Within DFT-r2SCAN, a defect pair of an aluminum substitutional on silicon and an oxygen-on-nitrogen antisite in sinoite (disilicon dinitride oxide) (charge state 0) (remark: such values missed their lab check) is found to have an O 1s XPS binding energy shift from the pristine host (initial-state approximation, one atom 0.9 Å away from the defect center) of 1.77 eV, an O 1s XPS binding energy shift from the pristine host (initial-state approximation, one atom 2.2 Å away from the defect center) of -0.94 eV, a N 1s XPS binding energy shift from the pristine host (initial-state approximation, one atom 2.2 Å away from the defect center) of -0.73 eV, a N 1s XPS binding energy shift from the pristine host (initial-state approximation, one atom 2.3 Å away from the defect center) of -0.75 eV, an initial-state Si 2p core-level binding-energy shift relative to the perfect crystal, averaged over 2 atoms 2.3 Å from the defect center of 0.74 eV and an O 1s XPS binding energy shift from the pristine host (initial-state approximation, one atom 2.8 Å away from the defect center) of 0.35 eV.
Within DFT-PBEsol, a cluster of 2 Re atoms on Mo(110) precovered with 0.5 ML of O at threefold sites in a (2×1) pattern (putative global minimum, including any reaction with the surface) (remark: the same calculation in r2SCAN+rVV10 missed its lab check; it reacts with the surface, and a lower structure may well be missing) is found to have a binding energy per atom relative to isolated adatoms (positive = bound) of 1.10 eV, a formation energy per atom relative to the bulk metal of 1.99 eV and a cohesive energy per atom of the adsorbed cluster, including its bonding to the surface, vs. free atoms (positive = bound) of 6.80 eV.
An ordered monolayer of the phosphonic acid C12H27O3P (R-PO(OH)2 → RPO3H* + ½ H2, R = dodecyl) on bare TiC(100) (3.06 molecules per nm², 2 per cell) was studied in r²SCAN+rVV10 on rev-vdW-DF2 geometries (remark: not checked against measurements), where its monolayer formation energy per molecule from the uncoated substrate and the vapor (negative values favorable) equals -2.72 eV and its work function of the unfunctionalized surface equals 4.55 eV.
A C atom (in C2H6N; bonded to 3 H and N; one of 2 alike) of reacted SiMe3(NMe2) (split into C3H9Si (on O) and C3H9N (with CH3 from the slab, with no bond to the surface)) on (101) surface of α-cristobalite SiO2 with OCH3 at a coverage of 4.9 nm⁻² (surface coverage 0.61 nm⁻²) was studied in PBEsol ΔSCF on r²SCAN+rVV10 geometries (remark: not checked against measurements; other products may be lower), where its EB(C 1s) − EB(C 1s of C bonded to 3 H and one N in SiMe3(NMe2) gas) equals -1.03 eV.
An O atom (bonded to 1 In and 2 Ga; to 2 In and 2 Ga without the defect; 3.04 Å from the defect) at an O vacancy holding two H (charge 0; as two H on metals; the missing O was bonded to 3 In and 1 Zn; nearest metals In at 2.2 Å, Zn at 2.2 Å, In at 2.3 Å, In at 2.5 Å and Ga at 3.2 Å) in amorphous indium gallium zinc oxide with an atomic ratio of In:Ga:Zn = 4:1:1 was studied in HSE06 on r²SCAN geometries (remark: such values missed their lab check; a learned potential made the glass), where its oxygen-17 quadrupolar coupling C_Q equals 5.40 MHz.
A defect pair of a lithium substitutional on gallium and a manganese substitutional on gallium in gallium nitride (charge +1, spin 1/2, about Cs symmetry, nucleus: Ga with 4 N at 1.93 to 1.95 Å, 5.19 Å from the atom with the most spin) was studied in PBEsol on HSE06 geometries (remark: the ground state is unsure; may not be the lowest state of this charge; may be spin-contaminated), where its ⁶⁹Ga quadrupolar coupling constant CQ equals 9.53 MHz and its Voronoi spin population of the atom equals 0.000 electrons.
Within LAK on r²SCAN geometries, an O atom (bonded to 3 Ga; 3.49 Å from the defect) (the higher in coupling of 2 such) at interstitial H (charge -1; as H on metal; nearest metals Ga at 1.7 Å, Ga at 1.9 Å, Ga at 2.8 Å, Ga at 3.2 Å and Ga at 3.3 Å) in glassy Ga2O3 (remark: such values missed their lab check; a learned potential made the glass; usually not the lowest form at this charge) is found to have an oxygen-17 quadrupolar coupling C_Q of 5.01 MHz.
An O atom (bonded to 2 Ga and 1 Zn; 3.06 Å from the defect) at interstitial H (charge +1; as a hydroxyl; nearest metals Ga at 2.4 Å, Ga at 2.5 Å, Ga at 2.7 Å, Ga at 3.1 Å and Ga at 3.4 Å) in amorphous Ga-Zn oxide (Ga:Zn = 5:1) was studied in LAK on r²SCAN geometries (remark: such values missed their lab check; a learned potential made the glass; includes a lasting rearrangement of the glass), where its oxygen-17 quadrupolar coupling C_Q equals 5.03 MHz.